Calculated properties

* SrCaYRuO6 (space group Pc), at T = 300 K: r²SCAN lattice component of thermal conductivity (κl) 2.8 W/mK, isotopically pure lattice thermal conductivity 2.8 W/mK, κ_lat (grain size 100 nm) 2.1 W/mK, thermal diffusivity α (lattice only) 1.1 mm²/s, constant-volume heat capacity 2.53 MJ/(m³ K), anharmonic phonon line width in % of frequency (heat-capacity-weighted average) 2.8
* Y4O(NO3)(OH)9 (space group P2_1): r²SCAN (remark: signs depend on the cell's orientation) 22 component of the linear electro-optic tensor r -0.22 pm/V, 32 component of the linear electro-optic tensor r -0.21 pm/V
* NaTbSe2 (space group R-3m), at T = 300 K: r2SCAN+rVV10 median mean free path of heat-carrying phonons 20 nm, median velocity of the phonons responsible for heat conduction 1.7 km s⁻¹, κ-weighted median phonon relaxation time 12 ps
* pseudobrookite CoTi2O5: r2SCAN+U and HSE06 wavenumber of the most intense infrared band 390 1/cm, band strength A of the most intense IR absorption 2781 km/mol, total infrared intensity 11407 km/mol, highest longitudinal-optic (LO) polar mode frequency 878 1/cm
* ordered Ba0.75Sr0.25O (space group Pm-3m), mobile holes (h⁺): HSE06 + spin-orbit coupling thermoelectric power at 600 K and a carrier density of 1e+18 cm⁻³ 746 uV/K, thermoelectric power at 600 K and a carrier density of 1e+19 cm⁻³ 548 uV/K, thermoelectric power at 600 K and a carrier density of 1e+20 cm⁻³ 354 uV/K, thermoelectric power at 600 K and a carrier density of 1e+21 cm⁻³ 177 uV/K
* Ca3CuRhO6 (space group C2/c): PBEsol+U static dielectric constant 18.1
* Mg2Ga2SeS4 (space group P-3m1): r2SCAN+rVV10 magnesium phonon band centre 241 1/cm, gallium phonon band centre 177 1/cm, selenium phonon band centre 141 1/cm, sulfur phonon band centre 254 1/cm
* Ga2GeO4 (space group Ama2), at T = 300 K: r²SCAN grain-interior phonon thermal conductivity parallel to a at 100 nm grain size 2.4 W/mK, intragranular κ_lat along the b axis (grain size 100 nm) 2.5 W/mK, κL along c in a single 100 nm grain 4.1 W/mK